Calculated properties

| formula | space group | system | theory | remark | Hf-177 isotropic HFCC [MHz] | b(¹⁷⁷Hf) in A∥ = a + 2b [MHz] |
|---|---|---|---|---|---|---|
| HfO2 | Pca21 | vacancy of Hf, charge -3, spin 1/2, about C1 symmetry, nucleus: Hf with 7 O at 2.03 to 2.26 Å, 3.2 Å from the atom with the most spin | HSE06 | this charge is never the stable one; the electron may be partly the host's own; the isotropic part lacks core polarization | -2.98 | -0.13 |